Simulation summary

Crystal, Case, Method, Remark, Desorption energy [eV]
4H-SiC (0001) surface with the remaining sites H-covered, "reaction NH2* → NH2(g) (desorption of a radical) at a surface Si atom, H on an adjacent Si, 0.98 nm² surface cell", HSE06-D3(BJ)//r²SCAN+rVV10, not checked against measurements, 4.73
"GaAs (001) (beta2(2x4) reconstruction, otherwise clean)", "reaction C2H5* → C2H5(g) (desorption of a radical) at a surface As atom, a neighbouring As bears nothing, the dimer is a top one, 2.55 nm² cell", r²SCAN+rVV10, not checked against measurements, 1.34